DFT results

1. pristine W(110), C atom (bonded to 2 H and 2 C; one of 2 alike) of intact adsorbed BuOH, coverage 0.88 × 10¹⁴ cm⁻²: r2SCAN on r2SCAN+rVV10 geometries initial-state Bader charge of C (no core hole) 0.03 e, Bader charge of C with the core hole (hole charge included) -1.08 e, extra electrons in the adsorbate's Bader volumes with the core hole relative to the ground state (overestimate of charge transfer) 0.35, highest minus lowest initial-state C 1s core-level shift (CLS) among like atoms 0.17 eV
2. bare Cu(111), C atom (bonded to 3 H and Si; one of 3 alike) of intact adsorbed SiMe3Cl, coverage 1.14 per nm²: r2SCAN on r2SCAN+rVV10 geometries (remark: the hole is probably overscreened in this small cell) Bader charge of C with the core hole (hole charge included) -1.46 e, extra electrons in the adsorbate's Bader volumes with the core hole relative to the ground state (overestimate of charge transfer) 0.31